Task: estimate the rev-vdW-DF2 result for O2 on Ru(10-15) + 1.2 chd/nm² precoverage (1.69 nm² cell, chd: 1,3-cyclohexadiene) (remark: an adsorbed state may be short-lived; it may split as it lands).
Answer: shortest bond from adsorbate O to surface Ru 1.92 Å and O-O bond length within the adsorbate 1.47 Å